First-principles data

Q: What does r²SCAN on r²SCAN+rVV10 geometries give for a freestanding Hf0.5Zr0.5O2 membrane with (100) faces and 6 cation layers, derived from the polar oIII polymorph (Pca2_1) (polar axis c, Hf and Zr in alternate planes, with 2 HCl taken up on each face per 26 Å² cell) (remark: not checked against measurements; sensitive to the arrangement of H)?
A: The vacuum level offset ΔE_vac (positive polar face minus negative polar face) is -0.24 eV.

Q: What does r²SCAN give for an O atom (bonded to 3 In and 1 Zn; to 3 In without the defect; 2.26 Å from the defect) at an O vacancy (charge +2; the missing O was bonded to 2 In and 1 Zn; nearest metals In at 2.1 Å, Zn at 2.2 Å, In at 2.6 Å, In at 3.3 Å and In at 3.4 Å) in amorphous phase of In-Ga-Zn-O with 10:1:1 cation stoichiometry (remark: such values missed their lab check; a learned potential made the glass; the sign means little, as η is near 1)?
A: The electric quadrupole coupling constant C_Q of the O-17 nucleus is 2.60 MHz and the asymmetry parameter η of the electric field gradient tensor is 0.96.

Q: What does optB88-vdW//r²SCAN+rVV10 give for the reaction [CO2]H* + RuO4 → [CO2]ORuO2(OH)* at a full inhibitor layer of HCOOH (bound by HCOOH → CHO2* + ½ H2; 5.6 per nm²) on pristine (100) surface of TiN (1.78 nm² cell) (remark: not checked against measurements; its electronic state is in doubt; the adsorbed precursor is ionized, so this holds only at about one per cell)?
A: The Ea from the adsorbed state is 0.67 eV.

Task: estimate the HSE06 result for S on O's site in monoclinic HfO2 in P21/c (on the O site with 3 Hf neighbours at a mean 2.08 Å, net spin 0 μB at charge +8 and 1 μB at charge +7) (remark: it has rearranged away from the named sites; the same atoms are lower as another defect; one charge is never the lowest (negative U); an unsure charge correction).
Answer: transition level ε(8+/7+) measured from the VBM 1.34 eV and transition level ε(8+/7+) measured down from the CBM 4.38 eV

Q: What does HSE06 give for H at an interstitial site in low-density amorphous InGaZnO4, ρ = 5.53 g cm⁻³ (mean over 5 sites with 1 Ga + 2 Zn around the hydroxyl's O) (remark: a learned potential made the glass; not checked against measurements)?
A: The lowest single-hop barrier for proton transfer to another O, charge +1 is 0.42 eV.

Task: estimate the HSE06//r²SCAN+rVV10 result for Fe_1 on monolayer MoS2 (remark: the same calculation in r2SCAN+rVV10 missed its lab check on barriers).
Answer: Ed (hopping, easiest direction) 0.526 eV

Task: estimate the PBEsol result for rhombohedral NbLiO3 in R3c (LiNbO3-type structure, in shear on (0001) along [-1100], other stresses relaxed) (remark: not checked against measurements).
Answer: engineering shear strain at peak shear stress 17.5 %

Q: What does r²SCAN on r²SCAN+rVV10 geometries give for one He atom in amorphous ZrSiO4 (at one cell's lowest site, centred 2.53 Å from the nearest atom of the undisturbed glass, closest contact He to O 2.56 Å) (remark: not checked against measurements; a learned potential made the glass)?
A: The E_sol (vs. free gas, < 0 if bound) is 0.09 eV.

Task: estimate the optB86b-vdW on r²SCAN geometries result for Co in solid solution in hexagonal TaSi2 in P6_222 (rich limits set by the pure elements or spontaneous vacancies, ignoring other compounds) (remark: the same calculation in r2SCAN missed its lab check).
Answer: Q (V_Si mechanism, equilibrium, Ta-rich, from the most stable site) 2.24 eV and equilibrium activation energy for diffusion by the Si vacancy mechanism, relative to its most stable site (Si-rich limit) 3.24 eV

Q: What does HSE06-D3//r²SCAN+rVV10 give for clean amorphous Al2O3 with adsorbed HCl (coverage 0.90 per nm², reacted: split into Cl (on Al) and H (on O), 1 Cl-H bond opened) (remark: not checked against measurements; one small patch, and a learned potential made the glass; other products may be lower)?
A: The reactive chemisorption energy, gas-phase reference (negative = exothermic) is -2.41 eV.

Q: What does r²SCAN + T-matrix and Boltzmann transport give for Zn replacing C (Zn_C) in 4H-SiC (4H polytype, hexagonal (h) C site, neutral, 2 unpaired electrons, 1e20 defects/cm³, averaged over directions) (remark: this method missed its lab check; leaves out scattering by the defect's spin or reorientation; may not be converged in the phonon mesh)?
A: The κph at T = 200 K is 198 W m⁻¹ K⁻¹, the κph at T = 400 K is 98.6 W m⁻¹ K⁻¹ and the κph at T = 600 K is 70.9 W m⁻¹ K⁻¹.

Q: What does PBEsol + Boltzmann transport with a constant mean free path give for CsCl-type AgLi in Pm-3m (r2SCAN structure) (remark: not checked against measurements)?
A: The relative resistivity change in a transverse magnetic field (orbital effect, averaged over three axes, B times mean free path of 100 T nm) is 0.81 %, the relative resistivity change in a transverse magnetic field (orbital effect, averaged over three axes, B times mean free path of 1000 T nm) is 26 %, the orbital contribution to the longitudinal magnetoresistance at Bλ = 100 T nm, averaged over x, y and z is 0.096 % and the orbital contribution to the longitudinal magnetoresistance at Bλ = 1000 T nm, averaged over x, y and z is 1.3 %.